formula, space group, system, method, remark, isotropic part of the ¹³⁹La hyperfine tensor [MHz], b(¹³⁹La) (A∥ = a_iso + 2b) [MHz]
hexagonal La2O3, P-3m1, "interstitial H next to interstitial H, charge -1, spin 1/2, about C2 symmetry, nucleus: La with 7 O at 2.35 to 2.87 Å and 1 H at 2.66 Å, 4.78 Å from the atom with the most spin, mean of 2 alike", PBEsol on HSE06 geometries, this charge is never the stable one; the isotropic part lacks core polarization, 25.1, 4.23